Calculated properties

[r2SCAN+rVV10] Ce-doped monoclinic HfO2 (space group P21/c), 6.25% of cation sites, with the dopants filling adjacent cation planes one after another normal to the b axis of the polar phase, no applied stress or strain, modeled with a Hf30Ce2O64 cell: average effective coordination number of Ce = 6.7, d_mean(Ce), bond length = 2.252 Å, average effective coordination number of Hf = 6.7, d_mean(Hf), bond length = 2.129 Å, average effective coordination number of O = 3.4, d_mean(O), bond length = 2.136 Å
[r2SCAN+rVV10] ZrO2 in the antipolar Pbca structure with a cation-site Ce doping level of 6.25%, +3% biaxial strain relative to the polar phase's (111) plane, lowest-energy orientation for this phase, one Zr30Ce2O64 SQS cell: average effective coordination number of Ce = 6.9, d_mean(Ce), bond length = 2.296 Å, average effective coordination number of Zr = 6.7, d_mean(Zr), bond length = 2.170 Å, average effective coordination number of O = 3.4, d_mean(O), bond length = 2.175 Å